Compound	Symmetry	System	Functional	Remark	Result
low-density a-InGaZnO4 model with ρ = 5.53 g·cm⁻³	-	O atom (bonded to 1 Ga and 2 Zn; 3.72 Å from the defect) at an O vacancy with one H 3.2 Å away (charge -1; as H on metal; the missing O was bonded to 3 In and 1 Ga; the metals nearest to the vacant site are Zn at 1.4 Å, In at 1.8 Å, In at 2.3 Å, Ga at 3.0 Å and Ga at 3.5 Å)	LAK on r2SCAN geometries	such values missed their lab check; a learned potential made the glass; metals trap two of the electrons, and in HSE06 such forms are almost never as stable as charge +1; includes a lasting rearrangement of the glass	quadrupole coupling C_Q of ¹⁷O 5.03 MHz
gas-phase dissociation RhCp(CO)(NCMe)⁻ (rearranged) → Rh(CO)(NCMe)⁻ (rearranged) + Cp	-	NCMe: acetonitrile	ωB97M-V//ωB97X-D3(BJ)	not checked against measurements; the ion may have a lower form	dissociation energy at 0 K 2.07 eV
H-terminated 4H-SiC(000-1) (one H per top C atom) after adsorption of 4.1 HF per nm²	-	reaction HF(g) → HF(surface, split or whole), A = 0.98 nm² per surface cell	HSE06//r2SCAN+rVV10	r2SCAN+rVV10 missed its lab check on metals; a rebuilt layer, which a real surface needn't reach; on the hexagonally stacked one of this polytype's two terraces	mean reaction energy (from zero up to this coverage) -0.98 eV; mean reaction energy (from 3.1 per nm² up to this coverage) -0.64 eV
hydrolytic cleavage of the tantalum–oxygen bond of the Ta2O5 model compound TaO(OH)2-OTaO(OH)2 by H2O in an aqueous medium	-	no extra explicit H2O, [etchant] = 1 M, hydrolytic pathway	r2SCAN-D4/SMD//B3LYP-D4	this method missed its lab check; the change with temperature is unreliable; the metal has fewer neighbors than in many solids, so may react far more easily than its film; the metal may hold too few waters; ωB97M-V's barriers on metals are below measured ones; forms with a further bridge, which can be much lower, were left out	log10 of the Eyring rate per bond in s⁻¹ (80 °C, in pure water) 5.9; log10 of the Eyring rate per bond in s⁻¹ (160 °C, in pure water) 7.1
Pd in place of one Rh atom 4.3 Å below the Rh(111) surface	-	-	r2SCAN+rVV10 on rescaled rev-vdW-DF2 geometries	the same calculation in rev-vdW-DF2 missed its lab check on pure metals; the slab may have a lower magnetic state	substitution energy (Pd taken from solid Pd, Rh returned to solid Rh) 0.32 eV
CO2 adsorbed on Si/Ti-terminated Ti5Si3(0001)	-	-	rev-vdW-DF2	this method missed its lab check; the program warned about an electronic state	adsorption energy (negative if bound) -2.26 eV; formation energy (against H2O(g), CH4(g) and H2(g)) -0.28 eV
a free-standing (-111) film of 6 cation layers cut from monoclinic (P21/c) Hf0.5Zr0.5O2	-	Hf and Zr in alternate planes, with 2 H2O taken up on each face, doped with 1 Sr for Hf and 1 O vacancy per 44 Å² cell, dopants in the outermost cation layer at the face with the higher vacuum level before doping	r2SCAN on r2SCAN+rVV10 geometries	not checked against measurements	solution energy (taking up rock-salt SrO and giving off monoclinic HfO2) -0.542 eV per Sr
reaction Si2Cl6* → 2 SiCl3* on Si-terminated CoSi2(111) precovered with 3.6 CO per nm²	-	lateral cell area: 1.12 nm²	RPBE//rev-vdW-DF2	only an estimate, as no saddle converged; the clean surface's value is doubtful	energy of the transition state less that on the clean surface, both relative to the gas 0.13 eV
the aqueous oxidation of the Si-Si bond of SiH(SiH3)(OH)-SiH3 (a cluster model of silicon) by H2O2 with F⁻	-	3 further explicit waters, etchant at 1 mol/L, its parts already together, multistep oxidation	PBE0-D3(BJ)/SMD//B3LYP-D4	this method missed its lab check; the change with temperature is unreliable	log10 of the Eyring rate per bond in s⁻¹ (80 °C, 1 mol/L of preassociated etchant) 2.3
a-In–Ga–Zn–O with cation ratio In:Ga:Zn = 3:1:1	-	O atom (bonded to 2 In and 1 Ga; 3.05 Å from the defect) at an O vacancy holding one H (charge +1; as H on metal; the missing O was bonded to 4 In; nearest metals In at 2.1 Å, In at 2.2 Å, In at 2.6 Å, In at 2.6 Å and In at 3.7 Å)	HSE06 on r2SCAN geometries	such values missed their lab check; a learned potential made the glass	quadrupole coupling C_Q of ¹⁷O 4.86 MHz
non-crystalline In-Ga oxide of metal composition In:Ga = 1:2	-	O atom (bonded to 2 In and 1 Ga; 3.49 Å from the defect) at an O vacancy holding two H (charge 0; as two H on metals; the missing O was bonded to 2 Ga; nearest metals Ga at 1.7 Å, Ga at 1.9 Å, Ga at 2.6 Å, In at 3.4 Å and In at 3.5 Å)	LAK on r2SCAN geometries	such values missed their lab check; a learned potential made the glass; includes a lasting rearrangement of the glass	quadrupole coupling C_Q of ¹⁷O 3.48 MHz
amorphous SiOCN containing 11 atomic percent hydrogen (modeled as Si40O40N18C10H14)	-	reaction Si-O + HCl → Si-Cl + H-O of one molecule with one Si-O bond, at a representative 1.66 Å Si–O bond, attacked Si coordinated by 2 O, 1 N and 1 C, leaving O by 2 Si, Si–O–Si angle 120°	r2SCAN on r2SCAN+rVV10 geometries	not checked against measurements; the glass is a bond-switching model	energy of the molecule beside the bond before it reacts (relative to the free gas and the empty glass) 0.18 eV
gas-phase conversion of Si(CH3)2(OCH3)2 to Si(CH3)(OCH3)3 via protonolysis by CH3OH with release of CH4	-	-	transition-state theory with Eckart tunneling on ωB97M-V//ωB97X-D3(BJ)	this method missed its lab check on rates	log10 of the reaction probability per collision (100 °C, high-pressure limit) -28.7; log10 of the reaction probability per collision (200 °C, high-pressure limit) -24.0; log10 of the reaction probability per collision (300 °C, high-pressure limit) -20.8; log10 of the reaction probability per collision (400 °C, high-pressure limit) -18.6
amorphous form of In2O3	-	O atom (of a hydroxyl; neighbours In at 2.15 Å (which has 6 O), In at 2.25 Å (6 O), In at 2.27 Å (6 O); H at 0.992 Å; 0.99 Å from the defect) at interstitial H (charge +1; as a hydroxyl; nearest metals In at 2.6 Å, In at 2.6 Å, In at 2.6 Å, In at 2.7 Å and In at 2.8 Å), broadening = 1 eV, energy calibrated to expt. ZnO peak	LAK with a full core hole on r2SCAN geometries	not checked against measurements; a learned potential made the glass	peak cross-section of the O K-edge absorption (1st of 2 peaks) 0.74 Mb; peak cross-section of the O K-edge absorption (2nd of 2 peaks) 1.50 Mb
clean (110) surface of molybdenum	-	band of the up-and-down vibration of H bonded to three Mo (mixed with the in-plane vibration of H bonded to three Mo; one mode per cell) at the reacting site after the step OMe* → H2C=O* + H* (earlier: OMe is adsorbed alone), A_cell = 1.1 nm²	rev-vdW-DF2	not checked against measurements; the product may have lower forms	infrared intensity (per cell, field normal to the surface) 0.4 km/mol
reaction Hf(NH2)CpCl2* → HfCpCl2* + NH2* on Hf/N-terminated HfN(100)	-	-	harmonic transition-state theory on RPBE//rev-vdW-DF2	-	log10 of the forward rate constant in s⁻¹ (200 °C) 4.2; log10 of the forward rate constant in s⁻¹ (300 °C) 5.8; log10 of the forward rate constant in s⁻¹ (400 °C) 6.9; log10 of the backward rate constant in s⁻¹ (300 °C, per site at unit coverages) 9.2
hydroxylated wurtzite ZnO(0001) with a bridging OH density of 5.6 × 10¹⁴ cm⁻²	-	surface O atom (bonded to H and Zn, and to Sn of the adsorbate; donating an H bond to O; 0.6 Å above the adsorbate-free surface's top heavy atom) beside the adsorbed product of the step O-H* + Sn(tBu)(NMe2)3 → O-Sn(tBu)(NMe2)2* + HNMe2, adsorbed at a surface density of 0.92 × 10¹⁴ per cm²	r2SCAN+rVV10	the slab has an unscreened polarization field; the product may have lower forms	bond length O-H 0.97 Å; bond length O-Zn 2.06 Å; bond length O-Sn (to the adsorbate) 2.19 Å; hydrogen-bond length from H to its acceptor (donated to O) 2.17 Å
substrate-free Hf0.5Zr0.5O2 film with a thickness of 8 cation layers, cut parallel to the (101) plane of the polar Pca21 crystal	-	polarization along c, alternating Hf/Zr cation planes, 37 Å² surface cell with 1 O added per face in a peroxo configuration	PBEsol on r2SCAN+rVV10 geometries	not checked against measurements	energy of the crystal that it was cut from relative to the bulk monoclinic (P21/c) phase 55.2 meV per cation
MgO	-	Ti-H pair (Ti_Mg–H_i), 0 charge state, C_3v configuration	RPBE at r2SCAN's lattice	-	bond length H-Ti (at the defect) 1.617 Å
interstitial H atom close to the interface between SiO2 and 4H-SiC(11-20)	-	depth 6.8 Å in 4H-SiC (interface 1), coordination 1C+1Si for q = +1, 4Si for q = -1	HISS	one site in one model; a metastable level in HSE06; the same calculation in HSE06 missed its lab check	transition level above valence band of 4H-SiC (+1/0) 2.80 eV
clean AlN(10-10) surface	-	ordered monolayer of the sulfonic acid C18H38O3S (R-SO3H → RSO3* + H*, R = octadecyl, H* on a surface anion), packing density 3.24 molecules/nm², 1 per supercell	BEEF-vdW on rev-vdW-DF2 geometries	this kind of calculation missed its lab check; such changes were mostly too negative	change in work function on coating (the step in the vacuum level, with no band bending) -0.65 eV
layered hexagonal AlN co-doped with 16.7 cat% Mg and 16.7 cat% Hf, held flat	-	on a wurtzite-phase (0001) template at -1% epitaxial strain, single quasirandom Al32Mg8Hf8N48 supercell	GGA-PBEsol	not checked against measurements	lattice constant a 3.211 Å; lattice constant c 4.551 Å
bilayer of a-Al2O3 on top of a-In3GaZn2O8	-	O atom (bonded to 2 Al at 1.77 to 1.87 Å and 1 In at 2.16 Å; 2.4 Å from the defect's centre; 0.6 Å into the amorphous Al2O3 from the interface) at an O vacancy (charge 0; 0.4 Å into the amorphous Al2O3 from the interface) in a stack	HSE06	one small model of the interface	intrinsic-atomic-orbital (IAO) charge of O (ground state) -0.94 e
a-SiO2 (normal density, bond-switching model)	-	reaction Si-O + H2 → Si-H + H-O of one molecule with one Si-O bond, at one typical 1.6 Å bond of the attacked SiO4 unit, leaving O shared by 2 Si with a bond angle of 147°, product-state values	r2SCAN+rVV10	the glass is a bond-switching model	Bader charge of the attacked Si 3.12 e; Bader charge of the leaving O -1.49 e; Bader charge of the molecule's attacking H -0.65 e; Bader charge of the transferred H 0.67 e
Ge(100)-(2×1), with one Cl on each dimer atom	-	etch step (*Ge)GeCl3 + Br(g) → *Ge• + GeBrCl3(g) (Br• breaking the last Ge-Ge back bond; once the site has reacted with 2 Cl2), 1.28 nm² cell	HSE06-D3(BJ)//r2SCAN+rVV10 with a ωB97M-V cluster correction	r2SCAN+rVV10 missed its lab check on barriers; includes the strain of a crowded layer; semilocal DFT tends to lower or remove radicals' barriers; without the halogen atom's spin-orbit coupling	transition-state energy (relative to the separated reactants) 0.43 eV
monoclinic HfO2	P21/c	Ti on Hf's site next to interstitial H, net spin 1 μB at charge -2 and 2 μB at charge -3	HISS + one-dimensional multiphonon theory with HSE06 coupling	the pair isn't bound at some charges; such values missed their lab check badly, and real capture can be far faster	direct multiphonon capture cross-section at 300 K (electron capture at charge -2) 1.4e-19 cm²
non-crystalline Ga-Zn oxide of metal composition Ga:Zn = 1:5	-	Ga atom (bonded to 4 O; 3.85 Å from the defect) at interstitial H (charge +1; as a hydroxyl; nearest metals Zn at 2.5 Å, Zn at 2.6 Å, Zn at 2.6 Å, Zn at 2.7 Å and Zn at 2.7 Å)	HSE06 on r2SCAN geometries	such values missed their lab check; a learned potential made the glass; includes a lasting rearrangement of the glass; the sign means little, as η is near 1	quadrupole coupling C_Q of ⁷¹Ga 8.8 MHz
a-In–Ga–Zn–O with cation ratio In:Ga:Zn = 2:1:2	-	O atom (bonded to 2 In, 1 Ga and 1 Zn; 3.07 Å from the defect) at interstitial H (charge -1; as a hydroxyl; nearest metals In at 2.7 Å, Zn at 2.7 Å, Zn at 2.7 Å, Ga at 2.9 Å and Zn at 3.0 Å)	HSE06 on r2SCAN geometries	such values missed their lab check; a learned potential made the glass; metals trap two of the electrons, and in HSE06 such forms are almost never as stable as charge +1; includes a lasting rearrangement of the glass; the sign means little, as η is near 1	quadrupole coupling C_Q of ¹⁷O -3.48 MHz
gaseous Ru(chd)(CO)	-	name: carbonyl(1,3-cyclohexadiene)ruthenium	binary-encounter-Bethe (BEB) theory on Hartree-Fock orbitals with an ωB97M-V threshold	not checked against measurements	total electron-impact ionization cross section at 8 eV 0.107 Å²
clean β-Si3N4(10-10) surface	-	O atom (bonded to H and C) of intact adsorbed acetic acid, adsorbed at a surface density of 0.76 × 10¹⁴ per cm²	HSE06 ΔSCF on r2SCAN+rVV10 geometries	not checked against measurements; at best metastable, as a reacted form is lower; a bond of the surface opens	core-level O 1s binding-energy shift (relative to O bonded to H and C in gaseous AcOH) -2.08 eV
a 4-atom Bi cluster on a free monolayer of MoS2, with one top S in 16 missing	-	lowest form found, unreacted with the surface	GGA-PBEsol	the same calculation in r2SCAN+rVV10 missed its lab check	binding energy per atom against free atoms (positive if bound) 2.68 eV
a-In–Ga–Zn–O with cation ratio In:Ga:Zn = 1:1:2	-	Zn atom (bonded to 4 O; 2.47 Å from the defect) at interstitial H (charge -1; as a hydroxyl; nearest metals Zn at 2.5 Å, Zn at 2.6 Å, Zn at 2.6 Å, Zn at 2.6 Å and In at 2.7 Å)	HSE06 on r2SCAN geometries	such values missed their lab check; a learned potential made the glass; it may ionize in a larger cell; metals trap two of the electrons, and in HSE06 such forms are almost never as stable as charge +1; includes a lasting rearrangement of the glass; the sign means little, as η is near 1	quadrupole coupling C_Q of ⁶⁷Zn 24.4 MHz